{"formula": "Co(CH₂CHCH₂)(CO)₂ adsorbed on the CO-precovered (3.8 nm⁻²), Co/Si-terminated CoSi(100) surface", "case": "1.56 nm² cell", "xc": "r2SCAN+rVV10//rev-vdW-DF2", "remark": "the same calculation in rev-vdW-DF2 missed its lab check on clean surfaces; the energy of spin polarization is rev-vdW-DF2's; an adsorbed state may be short-lived; the slab's lower magnetic state isn't used", "formation energy (against Co(s), CH4(g), H2O(g) and H2(g)) [eV]": 5.16}
{"formula": "amorphous indium gallium zinc oxide (In:Ga:Zn = 4:1:1 in atomic ratio) with interstitial oxygen", "case": "at a site where it rests at charge 0 as a peroxide ion, with O bonded to In at 2.15 Å, In at 2.37 Å, and O bonded to In at 2.15 Å, In at 2.28 Å, In at 2.38 Å, Fermi level at the conduction band minimum, against ½O2", "xc": "DD-PBE0", "remark": "a learned potential made the glass; not checked against measurements, and a related check on crystals missed; one site in one model", "formation energy (charge 0) [eV]": 0.82, "formation energy (charge -2) [eV]": -0.67}
{"formula": "Rh(cyclo[C(CH2)CHCHCHCH])(chd) adsorbed on Rh(111)", "case": "chd: 1,3-cyclohexadiene", "xc": "optB88-vdW//rev-vdW-DF2", "remark": "the same calculation in rev-vdW-DF2 missed its lab check", "formation energy (against Rh(s), CH4(g) and H2(g)) [eV]": 10.03}
{"formula": "O vacancy near the interface of HfO₂/SiO₂ on the (001) surface of Si", "case": "2.2 Å into the amorphous SiO2 from interface 1, the upper (001) face of Si against SiO2, at a site bonded to 2 Si, Fermi level at the VBM of Si, against O2 molecules", "xc": "HISS", "remark": "one site in one model; not checked against measurements", "formation energy (charge 0) [eV]": 5.90}
{"formula": "HCO(ads) on Al₃Ti(110) with Al termination", "xc": "rev-vdW-DF2", "remark": "this method missed its lab check", "formation energy (against CH4(g), H2O(g) and H2(g)) [eV]": 1.36}
{"formula": "substitutional N at the O site in a-InGaZnO with In:Ga:Zn = 1:4:1", "case": "at an O site originally bonded to Ga at 1.82 Å, Zn at 1.96 Å, In at 2.08 Å, Fermi level at the conduction band minimum, against ½N2 and ½O2", "xc": "HSE06 (relaxed in HSE06)", "remark": "a learned potential made the glass; not checked against measurements, and a related check on crystals missed; one site in one model", "formation energy (charge +1) [eV]": 6.05, "formation energy (charge 0) [eV]": 4.54, "formation energy (charge -1) [eV]": 3.99}
{"formula": "CH₃CH(CH₃)NCCHN adsorbed on CoAl(110) exposing both Al and Co atoms", "xc": "r2SCAN+rVV10//rev-vdW-DF2", "remark": "the same calculation in rev-vdW-DF2 missed its lab check; the energy of spin polarization is rev-vdW-DF2's; the slab's lower magnetic state isn't used", "formation energy (against CH4(g), NH3(g) and H2(g)) [eV]": 4.84}
{"formula": "SiF₃ on Ru(0001)", "xc": "r2SCAN+rVV10//rev-vdW-DF2", "remark": "the same calculation in rev-vdW-DF2 missed its lab check", "formation energy (against HF(g), SiH4(g) and H2(g)) [eV]": -5.47}
{"formula": "O vacancy near the SiO₂/Si₀.₇₅Ge₀.₂₅(110) interface, Si₀.₇₅Ge₀.₂₅ coherently strained to Si", "case": "0.9 Å into the amorphous SiO2 from interface 2, at a site bonded to 2 Si, Fermi level at the VBM of Si0.75Ge0.25, against O2 molecules", "xc": "r2SCAN", "remark": "one site in one model; not checked against measurements", "formation energy (charge 0) [eV]": 5.22}
{"formula": "RhCl adsorbed on RhAl(110) exposing both Al and Rh atoms", "xc": "optB88-vdW//rev-vdW-DF2", "remark": "the same calculation in rev-vdW-DF2 missed its lab check", "formation energy (against Rh(s), HCl(g) and H2(g)) [eV]": -0.28}
{"formula": "V_O defect in the interface region of SiO₂ on Si(110)", "case": "0.9 Å into the amorphous SiO2 from interface 2, at a site bonded to 2 Si, Fermi level at the VBM of Si, against O2 molecules", "xc": "r2SCAN", "remark": "one site in one model; not checked against measurements", "formation energy (charge 0) [eV]": 5.21}
{"formula": "Ni(CO)2 adsorbed on Al/Ni-terminated NiAl(110)", "xc": "rev-vdW-DF2", "remark": "this method missed its lab check", "formation energy (against Ni(s), CH4(g), H2O(g) and H2(g)) [eV]": 3.05}
{"formula": "near-interface V_O at the 4H-SiC(11̄00)/SiO₂ interface", "case": "4.6 Å into the amorphous SiO2 from interface 2, at a site bonded to 2 Si, Fermi level at the VBM of 4H-SiC, against O2 molecules", "xc": "r2SCAN", "remark": "one site in one model; not checked against measurements", "formation energy (charge +1) [eV]": 4.99, "formation energy (charge 0) [eV]": 6.75, "formation energy (charge -1) [eV]": 9.65, "formation energy (charge -2) [eV]": 13.08}
{"formula": "CHC(CH)OH adsorbed on Ni(111)", "xc": "r2SCAN+rVV10//rev-vdW-DF2", "remark": "the same calculation in rev-vdW-DF2 missed its lab check", "formation energy (against CH4(g), H2O(g) and H2(g)) [eV]": 3.80}
{"formula": "Si-terminated PtSi(011) slab (axes b < a < c) carrying adsorbed PtCl(CO)₂", "xc": "optB88-vdW//rev-vdW-DF2", "remark": "the same calculation in rev-vdW-DF2 missed its lab check; a bond is so stretched that an adsorbate may be little more than its pieces; some starts fell apart, so it may be short-lived", "formation energy (against Pt(s), CH4(g), H2O(g), HCl(g) and H2(g)) [eV]": 2.62}
{"formula": "adsorbed SiCl₂N(CH₃)₂ on Si-terminated tetragonal MoSi₂(112)", "xc": "r2SCAN+rVV10//rev-vdW-DF2", "remark": "the same calculation in rev-vdW-DF2 missed its lab check", "formation energy (against CH4(g), NH3(g), SiH4(g), HCl(g) and H2(g)) [eV]": -1.91}